Calculated properties

Ga incorporated on the Ge sublattice (7-fold site) in TaBGe2 (space group P3m1) (on 1 of 18 sublattice sites) was studied in DFT (PBEsol), where its substitutional energy equals 0.27 eV.

Sb incorporated on the Se sublattice (site 5 of 8) in Mo2WTaSe8 (space group P3m1) (on 1 of 24 sublattice sites) was studied in PBE+D3(BJ), where its substitutional energy equals 1.89 eV.

Within SevenNet-0+D3(BJ) (machine-learned potential), Cl incorporated on the O sublattice (4-fold site) in yavapaiite-type BaGeP2O8 (on 1 of 24 sublattice sites) is found to have a substitutional energy of 2.60 eV.

Within MACE-MPA-0 (machine-learned potential), Pt incorporated on the Ni sublattice (next to 4 Ga and 8 Ni) in GaNi6Si (space group P4/mmm) (on 1 of 24 sublattice sites) is found to have a substitutional energy of -0.30 eV.

Br incorporated on the S sublattice (next to 3 Mo) in MoWS2Se2 (space group P3m1) (on 1 of 8 sublattice sites) was studied in DFT (PBEsol) (remark: doubtful: it includes the strain energy of another functional's geometry), where its substitutional energy equals 1.48 eV.

Sc incorporated on the Al sublattice in zinc-blende AlN (on 1 of 27 sublattice sites) was studied in PET-OMat-S (machine-learned potential), where its substitutional energy equals 0.37 eV.

Pt substituting for Rh in Ru3RhAl4 (space group Im-3m) (1 in 4) was studied in DFT (PBEsol), where its substitutional energy equals -0.34 eV.

Be substituting for Al (site 3 of 3) in GaAlAs2 (space group P3m1) (1 in 12) was studied in DFT (r2SCAN), where its substitutional energy equals 1.29 eV.

Within r2SCAN+SOC, Cd incorporated on the Li sublattice in AuLi2P (space group P6_3/mmc) (on 1 of 16 sublattice sites) (remark: doubtful: it includes the strain energy of another functional's geometry) is found to have a substitutional energy of 2.23 eV.

Cd incorporated on the Ga sublattice (next to 4 Sb) in Ga2In2AsSb3 (space group P1) (on 1 of 8 sublattice sites) was studied in WC (remark: doubtful: it includes the strain energy of another functional's geometry), where its substitutional energy equals 0.82 eV.

S substituting for As (next to 3 Al and 1 Ga) in GaAl4As5 (space group Cm) (1 in 15) was studied in PET-MAD-S 1.6 (machine-learned potential), where its substitutional energy equals -0.55 eV.

Cl incorporated on the Br sublattice in matlockite-type PbFBr (on 1 of 8 sublattice sites) was studied in vdW-DF (remark: doubtful: it includes the strain energy of another functional's geometry), where its substitutional energy equals -0.33 eV.